r2SCAN+rVV10 gives titanium molybdenum rhenium sulfide (TiMoReS6) in P3m1 (on the lattice of TiMoReSe6) (remark: doubtful) an average DOS within approximately ±0.2 eV of the Fermi level of 0.384 states/eV per atom, a degree of spin polarisation around E_F of 23.34 % and a maximum local spin moment of 0.318 Bohr magnetons.
PBEsol predicts that Sr4Tl2Ge2BiAs in Pm has an average DOS within approximately ±0.2 eV of the Fermi level of 0.147 states/eV per atom.
MS1 gives Y3Ni2Ag3 in P-62m (remark: doubtful: the average over energy may be far from the value at the Fermi level itself, and can even change the other way) an average DOS within approximately ±0.2 eV of the Fermi level of 0.696 states/eV per atom.
TASK predicts that 2H-WSSe in P63mc has an average DOS within approximately ±0.2 eV of the Fermi level of 0.356 states/eV per atom.
PBEsol predicts that PdAl3Bi3 intermetallic in I4mm (remark: doubtful) has an average DOS within approximately ±0.2 eV of the Fermi level of 0.551 states/eV per atom.
HSE06 gives FeAlGe in I4mm an average DOS within approximately ±0.2 eV of the Fermi level of 0.139 states/eV per atom, a degree of spin polarisation around E_F of 94.79 %, a Hill shear modulus of 86.40 GPa, a VRH Young's modulus of 215.0 GPa, a maximum local spin moment of 1.579 Bohr magnetons and a structural energy difference relative to the P4/nmm form of -43.33 meV/atom.
HSE06 predicts that Hf5Se4 in I4/m (on the lattice of Hf5Te4) has an average DOS within approximately ±0.2 eV of the Fermi level of 0.444 states/eV per atom.
SG4 predicts that ZnY2Pd3 intermetallic in P4/mmm (+1% biaxial strain in the (001) plane) (remark: doubtful: the k-mesh, or the interpolation on it, may be too coarse) has an average DOS within approximately ±0.2 eV of the Fermi level of 0.499 states/eV per atom, a total energy per atom referenced to zero strain of 1.691 meV/atom and an average of the two in-plane principal stresses (tension taken as positive) of 1.700 GPa.